{"formula": "Po", "sg": "R-3m", "case": "(10-10) surface, 8.2 Å film", "xc": "N12-SX", "work function [eV]": 4.18}
{"formula": "Sn4S3Se2Te3", "sg": "Cm", "case": "Sb substituting for Sn (next to 3 S, 2 Se and 1 Te), 1 in 8", "xc": "r2SCAN", "substitution energy [eV]": 0.85}
{"formula": "dimanganese nitride", "sg": "No. 162", "case": "carbon replacing nitrogen (CN) (site 1 of 2), 1 in 9", "xc": "HSE06", "net spin moment of the cell [μB]": 55.16, "largest spin moment on one atom [μB]": 3.231}
{"formula": "LaY3Ni8", "sg": "Cm", "case": "neutral Ni vacancy (site 3 of 4), 36-atom cell, from the pure elements", "xc": "HSE06", "remark": "doubtful: it includes the strain energy of another functional's geometry", "formation energy [eV]": 1.81}
{"formula": "Ge1 Nb8", "sg": "No. 69", "case": "(110)-oriented surface, 8.3 Å film", "xc": "MS-B86bl", "work function [eV]": 3.69}
{"formula": "Ge4 Sn1", "sg": "No. 8", "case": "bismuth replacing tin (BiSn) (site 1 of 2), 1 in 6", "xc": "r2SCAN", "density of states within about 0.4 eV of the Fermi level [states/eV per atom]": 0.160}
{"formula": "MgCd2Cl6", "case": "neutral Cl vacancy (next to 1 Cd and 2 Mg) in a sheet, 27-atom cell", "xc": "HSE06", "remark": "doubtful", "electron affinity [eV]": 4.10}
{"formula": "LaTl5S4", "sg": "C2/m", "case": "(110) surface, 8.1 Å film", "xc": "HISS", "computed band gap [eV]": 2.20}
{"formula": "Co6 Pd1 Pt5", "sg": "No. 71", "xc": "r2SCAN", "remark": "doubtful: the cells may be in different spin or electronic states, so their differences needn't come from the stated change", "volume [Å³/atom]": 13.3}
{"formula": "Pd1 Pt2 Rh1 Sc4", "sg": "No. 166", "xc": "r2SCAN", "lattice constant a [Å]": 4.619, "lattice constant c [Å]": 22.64}
{"formula": "Ir2 La1 O6", "sg": "No. 162", "case": "neutral vacant oxygen site (VO), 27-atom cell", "xc": "r2SCAN", "largest shift of a host atom [Å]": 0.178}
{"formula": "Hf3 In8 Zr3", "sg": "No. 38", "xc": "PET-MAD-S 1.6 (machine-learned potential)", "shear modulus (Hill average) [GPa]": 46.36, "Young's modulus (Hill average) [GPa]": 116.8, "highest zone-centre vibration of the computed cell [cm⁻¹]": 209.8, "energy of mixing from Hf3In4 and Zr3In4 in the P4/mbm structure [meV/atom]": 0.533, "Poisson's ratio (Hill average)": 0.259, "longitudinal speed of sound in a polycrystal [km/s]": 4.037}
{"formula": "trigonal CdHg3S6Zn2", "sg": "P3m1, trigonal", "case": "B substitutional on Zn (site 2 of 2), 1 in 6", "xc": "PET-OMAD-S (machine-learned potential)", "substitution energy [eV]": 2.31}
{"formula": "vacancy-ordered double perovskite rubidium hexabromotitanate(IV)", "xc": "vdW-DF", "shear modulus (Hill average) [GPa]": 6.32, "Young's modulus (Hill average) [GPa]": 16.32, "elastic constant C11 [GPa]": 18.16, "elastic constant C12 [GPa]": 10.52, "elastic constant C44 [GPa]": 8.85, "Poisson's ratio (Hill average)": 0.292}
{"formula": "O9 Sn1 Sr3 Ti2", "sg": "No. 164", "case": "neutral vacant oxygen site (VO) (next to 2 Ti), 30-atom cell", "xc": "PBEsol", "remark": "doubtful: the moment doesn't fit the electron count, so bands are partly filled on this k-mesh", "net spin moment of the cell [μB]": 0.795, "largest spin moment on one atom [μB]": 0.177}
{"formula": "Mg1 Pt5 Zn4", "sg": "No. 123", "xc": "SevenNet-0 (machine-learned potential)", "lowest optical phonon at the zone centre (negative if imaginary) [cm⁻¹]": 34.61}
{"formula": "Ca3 Ga1 In2 Mg3", "sg": "No. 189", "case": "(10-10)-oriented surface, 6.9 Å film", "xc": "r2SCAN", "remark": "doubtful", "density of states within about 0.2 eV of the Fermi level [states/eV per atom]": 0.802}
{"formula": "Cd2 P2 Ra1", "sg": "No. 139", "xc": "HSE06", "computed band gap [eV]": 0.87}
{"formula": "Ca2PdAu3Ga4", "sg": "C222", "xc": "SOGGA", "density of states within about 0.4 eV of the Fermi level [states/eV per atom]": 0.412}
{"formula": "Au1 Br7 Cs2", "sg": "No. 139", "case": "(100)-oriented surface, 15.9 Å film", "xc": "HSE06", "electron affinity [eV]": 4.85}
{"formula": "K1 La2 O6 Ta1", "sg": "No. 146", "case": "barium replacing potassium (BaK), 1 in 4", "xc": "HSE06", "substitution energy [eV]": -0.41}
{"formula": "In6 La5 Sr1", "sg": "No. 71", "case": "neutral strontium on the lanthanum site (SrLa) (site 2 of 3), 24-atom cell, from the pure elements", "xc": "r2SCAN", "formation energy [eV]": 0.29}
{"formula": "SrAg2In5", "case": "(010) film, about 12 Å thick (on the ordered crystal's own axes), with Ga for the outermost In", "xc": "HSE06", "density of states within about 0.2 eV of the Fermi level [states/eV per atom]": 0.330}
{"formula": "SrSeO4", "sg": "I41/a", "case": "(001) surface, 12.1 Å film", "xc": "HSE03", "computed smallest direct gap [eV]": 5.480}
{"formula": "Cd2 Ge1 Pt2 Si1", "sg": "No. 26", "xc": "OFR2", "remark": "doubtful: it includes the strain energy of another functional's geometry", "formation energy [eV/atom]": -0.35}
{"formula": "α-tungsten carbide", "case": "niobium replacing tungsten (NbW), 1 in 18", "xc": "optPBE-vdW", "density of states within about 0.4 eV of the Fermi level [states/eV per atom]": 0.208}
{"formula": "Co2 Ge3 Ni4 Pt2 Si1", "sg": "No. 107", "xc": "PET-OMat-S (machine-learned potential)", "formation energy [eV/atom]": -0.31}
{"formula": "Ag1 Au7 Cu1 Sn2", "sg": "No. 8", "xc": "HSEsol", "remark": "doubtful: the cell and its end members may not have kept one structure", "energy of mixing from Au8CuSn2 and Ag8CuSn2 in the C2/m structure [meV/atom]": -10.89}
{"formula": "copper niobate", "sg": "No. 2", "case": "(100)-oriented surface, 7.3 Å film", "xc": "r2SCAN", "remark": "not the ground state", "magnetic moment [μB/atom]": 0.11}
{"formula": "Al4 Si1 Sn1 Te2", "sg": "No. 82", "xc": "PBEsol", "formation energy [eV/atom]": -0.07}
{"formula": "Y4Ir3Au", "sg": "P4/mmm", "xc": "HISS", "density of states within about 0.4 eV of the Fermi level [states/eV per atom]": 0.326, "shear modulus (Hill average) [GPa]": 63.93, "Young's modulus (Hill average) [GPa]": 164.3, "elastic constant C11 [GPa]": 219.1, "elastic constant C12 [GPa]": 69.33, "elastic constant C13 [GPa]": 88.01}
{"formula": "Mg7 Y1 Zn5", "sg": "No. 8", "case": "neutral vacant zinc site (VZn) (12-fold site), 26-atom cell, from the pure elements", "xc": "AM05", "remark": "doubtful: it includes the strain energy of another functional's geometry", "formation energy [eV]": 1.37}